{"formula": "VMoCoNi3", "sg": "C2", "xc": "GGA-PBE", "ρ_calc [g/cm3]": 8.918, "average nearest-neighbour interatomic distance [Å]": 2.531, "unit-cell parameter a [Å]": 4.438, "lattice constant b [Å]": 7.676, "c-axis length [Å]": 4.422, "∠(a, c) of the conventional cell [°]": 109.2}
{"formula": "PdCo2IrSi8", "sg": "P2/m", "xc": "LDA", "ρ_calc [g/cm3]": 6.499, "average nearest-neighbour interatomic distance [Å]": 2.296, "unit-cell parameter a [Å]": 6.618, "lattice constant b [Å]": 3.822, "c-axis length [Å]": 6.842, "∠(a, c) of the conventional cell [°]": 108.8}
{"formula": "AgAuCd2Sb2", "sg": "P-4m2", "xc": "GGA-PBE", "ρ_calc [g/cm3]": 8.610, "average nearest-neighbour interatomic distance [Å]": 2.887, "mean separation ⟨d⟩ between gold and its 8 closest neighbors [Å]": 2.893, "mean separation ⟨d⟩ between silver and its 8 closest neighbors [Å]": 2.893}
{"formula": "Pb4In3MgNa8", "sg": "P-6m2", "xc": "GGA-PBE", "ρ_calc [g/cm3]": 4.725, "average nearest-neighbour interatomic distance [Å]": 3.212, "unit-cell parameter a [Å]": 5.263, "c-axis length [Å]": 20.24, "mean separation ⟨d⟩ between magnesium and its 3 closest neighbors [Å]": 3.038, "mean separation ⟨d⟩ between indium and its 3 closest neighbors [Å]": 3.124}
{"formula": "Hf2Te2HF3", "sg": "Fmmm", "xc": "GGA-PBEsol", "ρ_calc [g/cm3]": 6.174, "average nearest-neighbour interatomic distance [Å]": 2.193, "unit-cell parameter a [Å]": 8.068, "c-axis length [Å]": 10.90, "mean separation ⟨d⟩ between fluorine and its 2 closest neighbors [Å]": 2.051, "mean separation ⟨d⟩ between hydrogen and its 2 closest neighbors [Å]": 1.980}
{"formula": "Ru3NbTi2", "sg": "Cmmm", "xc": "GGA-PBEsol", "ρ_calc [g/cm3]": 9.339, "average nearest-neighbour interatomic distance [Å]": 2.656, "unit-cell parameter a [Å]": 6.152, "lattice constant b [Å]": 18.46, "c-axis length [Å]": 3.081, "mean separation ⟨d⟩ between niobium and its 8 closest neighbors [Å]": 2.679}
{"formula": "Zr2Pt2SiGe3", "sg": "Pmm2", "xc": "LDA", "ρ_calc [g/cm3]": 10.28, "average nearest-neighbour interatomic distance [Å]": 2.616, "unit-cell parameter a [Å]": 3.683, "lattice constant b [Å]": 7.448, "c-axis length [Å]": 4.819, "mean separation ⟨d⟩ between silicon and its 8 closest neighbors [Å]": 2.688}
{"formula": "In2GaB3Al2P8", "sg": "Pm", "xc": "r²SCAN", "ρ_calc [g/cm3]": 3.651, "average nearest-neighbour interatomic distance [Å]": 2.177, "unit-cell parameter a [Å]": 7.309, "lattice constant b [Å]": 3.637, "c-axis length [Å]": 11.44, "∠(a, c) of the conventional cell [°]": 108.6}
{"formula": "Li4Fe4S4Te3Se", "sg": "P3m1", "xc": "LDA", "ρ_calc [g/cm3]": 4.814, "average nearest-neighbour interatomic distance [Å]": 2.210, "unit-cell parameter a [Å]": 7.046, "c-axis length [Å]": 6.749, "mean separation ⟨d⟩ between selenium and its 4 closest neighbors [Å]": 2.393, "mean separation ⟨d⟩ between tellurium and its 4 closest neighbors [Å]": 2.607}
{"formula": "Ge2ScGaTe5", "sg": "P3m1", "xc": "rVV10", "ρ_calc [g/cm3]": 5.606, "average nearest-neighbour interatomic distance [Å]": 2.864, "unit-cell parameter a [Å]": 4.166, "c-axis length [Å]": 17.70, "mean separation ⟨d⟩ between gallium and its 3 closest neighbors [Å]": 2.743, "mean separation ⟨d⟩ between scandium and its 3 closest neighbors [Å]": 2.917}
{"formula": "ZnCdHg2S3Se", "sg": "Pmm2", "xc": "GGA-PBE", "ρ_calc [g/cm3]": 6.085, "average nearest-neighbour interatomic distance [Å]": 2.495, "unit-cell parameter a [Å]": 4.159, "lattice constant b [Å]": 8.377, "c-axis length [Å]": 5.907, "mean separation ⟨d⟩ between cadmium and its 4 closest neighbors [Å]": 2.617}
{"formula": "Ti2PbCaO5S", "sg": "Amm2", "xc": "GGA-PBE", "ρ_calc [g/cm3]": 4.989, "average nearest-neighbour interatomic distance [Å]": 2.030, "unit-cell parameter a [Å]": 3.634, "lattice constant b [Å]": 8.673, "c-axis length [Å]": 9.611, "mean separation ⟨d⟩ between lead and its 4 closest neighbors [Å]": 2.516}
{"formula": "Sn2Si9Ge", "sg": "Fmm2", "xc": "r²SCAN", "ρ_calc [g/cm3]": 3.284, "average nearest-neighbour interatomic distance [Å]": 2.400, "unit-cell parameter a [Å]": 9.584, "lattice constant b [Å]": 11.95, "c-axis length [Å]": 9.944, "mean separation ⟨d⟩ between tin and its 4 closest neighbors [Å]": 2.582}
{"formula": "ZrPd12Ge2Si3", "sg": "P-6", "xc": "r²SCAN", "ρ_calc [g/cm3]": 9.847, "average nearest-neighbour interatomic distance [Å]": 2.497, "unit-cell parameter a [Å]": 6.853, "c-axis length [Å]": 6.625, "mean separation ⟨d⟩ between germanium and its 9 closest neighbors [Å]": 2.666, "mean separation ⟨d⟩ between zirconium and its 9 closest neighbors [Å]": 2.724}
{"formula": "SnZn3Te4", "sg": "Pm-3m", "xc": "GGA-PBEsol", "ρ_calc [g/cm3]": 6.905, "average nearest-neighbour interatomic distance [Å]": 2.916, "unit-cell parameter a [Å]": 5.833, "mean separation ⟨d⟩ between tin and its 6 closest neighbors [Å]": 2.916, "mean separation ⟨d⟩ between zinc and its 6 closest neighbors [Å]": 2.916}
{"formula": "Ga2Al2ScYN6", "sg": "Pmm2", "xc": "GGA-PBE", "ρ_calc [g/cm3]": 5.366, "average nearest-neighbour interatomic distance [Å]": 2.086, "unit-cell parameter a [Å]": 3.065, "lattice constant b [Å]": 4.510, "c-axis length [Å]": 9.208, "mean separation ⟨d⟩ between scandium and its 6 closest neighbors [Å]": 2.232}
{"formula": "B4P3N", "sg": "P-43m", "xc": "GGA-PBEsol", "ρ_calc [g/cm3]": 3.108, "average nearest-neighbour interatomic distance [Å]": 1.781, "unit-cell parameter a [Å]": 4.313, "mean separation ⟨d⟩ between nitrogen and its 4 closest neighbors [Å]": 1.689, "mean separation ⟨d⟩ between phosphorus and its 4 closest neighbors [Å]": 1.934}
{"formula": "GaIn3N3As", "sg": "Cm", "xc": "GGA-PBEsol", "ρ_calc [g/cm3]": 6.463, "average nearest-neighbour interatomic distance [Å]": 2.142, "unit-cell parameter a [Å]": 13.67, "lattice constant b [Å]": 3.536, "c-axis length [Å]": 6.322, "∠(a, c) of the conventional cell [°]": 116.7}
{"formula": "BiSn2Sb3Te8", "sg": "Pm", "xc": "r²SCAN", "ρ_calc [g/cm3]": 6.594, "average nearest-neighbour interatomic distance [Å]": 2.977, "unit-cell parameter a [Å]": 7.712, "lattice constant b [Å]": 4.329, "c-axis length [Å]": 14.06, "∠(a, c) of the conventional cell [°]": 100.5}
{"formula": "WTi2Si5Ge", "sg": "C2", "xc": "r²SCAN", "ρ_calc [g/cm3]": 6.490, "average nearest-neighbour interatomic distance [Å]": 2.539, "unit-cell parameter a [Å]": 4.724, "lattice constant b [Å]": 8.193, "c-axis length [Å]": 6.514, "∠(a, c) of the conventional cell [°]": 90.04}
{"formula": "SrTe2O6", "sg": "Cmcm", "xc": "r²SCAN", "ρ_calc [g/cm3]": 5.766, "average nearest-neighbour interatomic distance [Å]": 1.999, "unit-cell parameter a [Å]": 5.542, "lattice constant b [Å]": 12.41, "c-axis length [Å]": 7.347, "mean separation ⟨d⟩ between strontium and its 10 closest neighbors [Å]": 2.897}
{"formula": "CdZnSeS", "sg": "Pm", "xc": "GGA-PBEsol", "ρ_calc [g/cm3]": 5.110, "average nearest-neighbour interatomic distance [Å]": 2.409, "unit-cell parameter a [Å]": 6.628, "lattice constant b [Å]": 4.018, "c-axis length [Å]": 7.049, "∠(a, c) of the conventional cell [°]": 90.57}
{"formula": "AlInN2", "sg": "Pmn2_1", "xc": "GGA-PBEsol", "ρ_calc [g/cm3]": 5.536, "average nearest-neighbour interatomic distance [Å]": 1.948, "unit-cell parameter a [Å]": 3.296, "lattice constant b [Å]": 5.844, "c-axis length [Å]": 5.289, "mean separation ⟨d⟩ between indium and its 4 closest neighbors [Å]": 2.138}
{"formula": "HfSrSi3O9", "sg": "P-6c2", "xc": "r²SCAN", "ρ_calc [g/cm3]": 4.317, "average nearest-neighbour interatomic distance [Å]": 1.724, "unit-cell parameter a [Å]": 6.617, "c-axis length [Å]": 10.03, "mean separation ⟨d⟩ between strontium and its 6 closest neighbors [Å]": 2.646}
{"formula": "Cs4IBr3", "sg": "Im-3m", "xc": "GGA-PBE", "ρ_calc [g/cm3]": 4.164, "average nearest-neighbour interatomic distance [Å]": 3.875, "unit-cell parameter a [Å]": 8.948, "mean separation ⟨d⟩ between bromine and its 8 closest neighbors [Å]": 3.875, "mean separation ⟨d⟩ between iodine and its 8 closest neighbors [Å]": 3.875}
{"formula": "CsK3SeS5", "sg": "Cm", "xc": "GGA-PBEsol", "ρ_calc [g/cm3]": 2.905, "average nearest-neighbour interatomic distance [Å]": 2.585, "unit-cell parameter a [Å]": 10.06, "lattice constant b [Å]": 7.381, "c-axis length [Å]": 7.538, "∠(a, c) of the conventional cell [°]": 90.89}
{"formula": "Be4SeS3", "sg": "P-43m", "xc": "GGA-PBEsol", "ρ_calc [g/cm3]": 2.955, "average nearest-neighbour interatomic distance [Å]": 2.119, "unit-cell parameter a [Å]": 4.914, "mean separation ⟨d⟩ between selenium and its 4 closest neighbors [Å]": 2.187, "mean separation ⟨d⟩ between sulfur and its 4 closest neighbors [Å]": 2.109}
{"formula": "CdZn3O4", "sg": "P-43m", "xc": "GGA-PBE", "ρ_calc [g/cm3]": 5.784, "average nearest-neighbour interatomic distance [Å]": 2.036, "unit-cell parameter a [Å]": 4.747, "mean separation ⟨d⟩ between cadmium and its 4 closest neighbors [Å]": 2.196, "mean separation ⟨d⟩ between zinc and its 4 closest neighbors [Å]": 2.013}
{"formula": "In4N3Br3", "sg": "Cm", "xc": "GGA-PBEsol", "ρ_calc [g/cm3]": 5.543, "average nearest-neighbour interatomic distance [Å]": 2.262, "unit-cell parameter a [Å]": 14.66, "lattice constant b [Å]": 3.795, "c-axis length [Å]": 8.257, "∠(a, c) of the conventional cell [°]": 104.9}
{"formula": "Rb2KB2Ta3O12", "sg": "Amm2", "xc": "GGA-PBEsol", "ρ_calc [g/cm3]": 6.026, "average nearest-neighbour interatomic distance [Å]": 1.850, "unit-cell parameter a [Å]": 3.925, "lattice constant b [Å]": 15.36, "c-axis length [Å]": 8.835, "mean separation ⟨d⟩ between potassium and its 17 closest neighbors [Å]": 3.089}
{"formula": "GeSc2Te2S2", "sg": "I-4m2", "xc": "LDA", "ρ_calc [g/cm3]": 5.000, "average nearest-neighbour interatomic distance [Å]": 2.648, "unit-cell parameter a [Å]": 5.591, "c-axis length [Å]": 10.24, "mean separation ⟨d⟩ between tellurium and its 4 closest neighbors [Å]": 2.807, "mean separation ⟨d⟩ between sulfur and its 4 closest neighbors [Å]": 2.678}
{"formula": "TaSbNbVO10", "sg": "Pm", "xc": "GGA-PBEsol", "ρ_calc [g/cm3]": 4.669, "average nearest-neighbour interatomic distance [Å]": 1.834, "unit-cell parameter a [Å]": 5.058, "lattice constant b [Å]": 3.463, "c-axis length [Å]": 12.32, "∠(a, c) of the conventional cell [°]": 90.92}